crystal; space group; case; functional; remark; surface energy γ [J/m2]
TiNbO4; P21/c; (001)-oriented surface, slab thickness = 10.2 Å; PBE; -; 1.01
Sn5Sb; Cm; (010)-oriented surface, slab thickness = 6.0 Å; rev-vdW-DF2; doubtful: it includes the strain energy of another functional's geometry; 0.36
cubic Ag2O; -; (111)-oriented surface, slab thickness = 11.1 Å; MACE-MPA-0 (machine-learned potential); -; 0.50
ordered GaP0.5As0.5; C2/m; (100)-oriented surface, slab thickness = 13.1 Å; PET-OMat-S (machine-learned potential); -; 0.83